Computed values

We ran r2SCAN on P at the Σ11 (113)[1-10] symmetric tilt grain boundary in bcc Mo (substituting for Mo, 1.01 solute atoms per nm²) and found that its shortest phosphorus-molybdenum distance is 2.43 Å, its net atomic charge of the P solute from Bader analysis is -1.17 e and its additional expansion perpendicular to the boundary plane vs. the clean boundary is -0.06 Å.